{"formula": "hafnon (hafnium(IV) silicate)", "case": "B(Si)–Si(Hf), charge -1, Cs symmetry, local vibrational mode: the 2nd highest of 3, mainly a stretch of O-B, in a phonon gap", "xc": "DFT-r2SCAN", "fraction of the mode's kinetic energy localized on the defect's B atom": 0.36, "fractional contribution to the kinetic energy of the mode from one oxygen atom located 1.53 Å from the defect boron": 0.15, "fraction of the mode's kinetic energy on an O atom 1.45 Å from the defect's B (larger fraction of 2 such atoms)": 0.13, "mode kinetic energy fraction on O at 1.45 Å from the defect B atom (lower value of 2 such neighbors)": 0.13, "fractional contribution to the kinetic energy of the mode from one oxygen atom located 1.57 Å from the defect boron": 0.10, "fraction of the mode's kinetic energy on a nearby Si atom": 0.02}
{"formula": "F-43m BAs host with silicon incorporated at 1.56% of the boron lattice positions (5.7×10²⁰ cm⁻³)", "case": "non-SOC calculation, ordered array of neutral impurities, host at its undoped r2SCAN lattice constants", "xc": "LAK on r2SCAN geometries", "remark": "the same calculation in HSE06 missed its lab check", "rigid-band electron optical effective mass of the undoped host at equal carrier density [mₑ]": 0.335, "bare plasma energy for the same number of electrons in the rigid bands of the undoped host [eV]": 1.53}
{"formula": "luzonite Ga₀.₇₅Al₀.₂₅As", "sg": "No. 215", "case": "Cuᵢ, ordered alloy", "xc": "DFT-HSE06", "remark": "a lower state may be missing; the guest may have taken a host atom's site; a charge may not be stable; a further charge may be stable; this method missed its lab check", "lowest thermodynamically stable charge state [e]": -1}
{"formula": "zirconium(III) nitride (ZrN)", "sg": "No. 225", "case": "cleavage on the (210) plane, cleaved with a step, in-plane cell dimensions 4.59 × 10.25 Å", "xc": "PBEsol on rescaled r2SCAN geometries", "remark": "not checked against measurements; may be of another magnetic state", "work of cleavage into two relaxed surfaces with the energetically most favourable structure found at the r2SCAN level [J m-2]": 4.46}